{"formula": "the reactant complex of the gas-phase protolysis WOCl4 + CH3CH(CH3)OH → WO(CH3CH(CH3)O)Cl3 + HCl", "case": "singlet", "xc": "PBE0-D3(BJ)//ωB97X-D3(BJ)", "remark": "not checked against measurements", "ΔH_298 with respect to the isolated reactants [kJ/mol]": -75.0}
{"formula": "reactant complex (RC) for WBr₅ + HN(CH₃)₂ → W(N(CH₃)₂)Br₄ + HBr (protolysis, gas phase)", "case": "multiplicity: doublet", "xc": "PBE0-D3(BJ)//ωB97X-D3(BJ)", "remark": "not checked against measurements; strong spin-orbit coupling is left out", "ΔH_298 with respect to the isolated reactants [kJ/mol]": -117.6}
{"formula": "reactant complex (RC) for Zn(C₂H₅)₂ + (CH₃)₃CNH₂ → Zn((CH₃)₃CNH)(C₂H₅) + C₂H₆ (protolysis, gas phase)", "case": "singlet spin state", "xc": "ωB97M-V//ωB97X-D3(BJ)", "remark": "not checked against measurements", "ΔH_298 with respect to the isolated reactants [kJ/mol]": -47.7}
{"formula": "product-side complex on the gas-phase ligand-exchange pathway from WOF₄ + GeH₄ to WH(O)F₃ + GeH₃F", "case": "singlet spin state", "xc": "ωB97M-V//ωB97X-D3(BJ)", "remark": "not checked against measurements", "ΔH_298 with respect to the isolated reactants [kJ/mol]": 25.2}